Calculated properties

Compound	Space group	Case	Functional	Electron work function [eV]
Pt4Ag	R-3m	(01-12) surface	r²SCAN	5.27
TiNbOs intermetallic	Cmcm	(101) surface plane	r²SCAN	3.88